## Bi4PO4Cl (space group No. 12), (010) face, 3.9-Å-thick slab
GGA-PBE results
IP: 4.65 eV

## GaSb (gallium antimonide)
GGA-PBE results
volume: 30.0 Å³ per atom